Simulation summary

| Crystal | Symmetry | Case | Functional | Remark | Work function φ [eV] |
|---|---|---|---|---|---|
| Mg2LaPt(0 1 0) | Cmcm | 15.5 Å thin film | HSE06 | - | 2.63 |
| Y2GaTe(0 0 1) | Cmcm | 4.1 Å thin film | HSE06 | - | 2.83 |
| TiW2NbO8(0 1 0) | Cmm2 | 6.9 Å thin film | HSE06 | - | 5.19 |
| MnIr2Ni6(0 0 1) | P-1 | 21.6 Å thin film | vdW-DF-C09 | not the ground state; doubtful | 4.57 |
| ordered Ta0.5Nb0.5W3(1 0 0) | Imm2 | 7.9 Å thin film | HSE06 | - | 4.15 |
| MoPt3Pd3 | P63/m | (0001) surface, 4.5 Å film | PBEsol | - | 5.35 |
| Ag9Cu(1 0 1) | P4/m | 6.8 Å thin film | HSE12 | doubtful | 4.01 |
| Rb2AgNbSe4 | Fddd | (100) surface, 7.5 Å film | PBEsol | - | 3.91 |
| NiCuAl2(1 1 0) | Fm-3m | 10.3 Å thin film | PBEsol | - | 4.69 |
| InGa2P2Sb(0 1 0) | Imm2 | 6.2 Å thin film | r2SCAN+rVV10 | - | 4.74 |
| MgSc3Ir2(1 1 0) | P4/mmm | 4.4 Å thin film | PBEsol | - | 3.55 |
| Ta2NbVN4(11-20) | P-6m2 | 7.2 Å thin film | LDA | doubtful | 4.05 |
| C14 Laves phase KAg2(10-10) | - | 14.9 Å thin film | vdW-DF3-opt2 | - | 2.63 |
| CaMgPt2Al | - | slab cut parallel to the (100) plane, around 10 Å in thickness | PBEsol | - | 3.77 |
| Ta4PtNi(1 0 1) | P4/mcc | 5.9 Å thin film | r²SCAN | - | 4.33 |
| La6RhCo2 | P-31m | (10-10) surface, 12.1 Å film | rMS-RPBEl | - | 2.52 |
| VAu3 | P4/nmm | (110) surface, 6.6 Å film | PBEsol | - | 5.05 |
| Cu2P | - | slab cut parallel to the (111) plane, ≈12 Å thick, Cu → Au substitution at the outermost Cu sites | HISS+SOC | doubtful | 4.63 |
| Cr8Ru5 | - | slab cut parallel to the (10-11) plane, around 8 Å in thickness | HISS | - | 4.57 |
| TiSn2Se6 | C2/m | nanosheet, 1L | rev-vdW-DF2 | - | 5.90 |
| Mg3Y4Ru2(1 1 0) | P2/m | 3.4 Å thin film | r²SCAN | - | 3.12 |
| CoNiSi(0 0 1) | Pnma | 3.5 Å thin film | PBEsol | - | 4.54 |
| WMoIrAg | - | slab cut parallel to the (001) plane, slab thickness of about 10 Å, indexed in the ordered cell, Mo atoms nearest the surface replaced with Ru | r²SCAN | - | 4.74 |
| Ir2PtGe4 | C2/m | (001) surface, 16.9 Å film | SOGGA | - | 4.70 |